Calculations on monoclinic SbTeSe4 (#10) with LDA (remark: doubtful: the cell and its end members may not have kept one structure) yield a ΔH_mix relative to SbTe5 (P2/m) and SbSe5 (P2/m) of -31.60 meV per atom.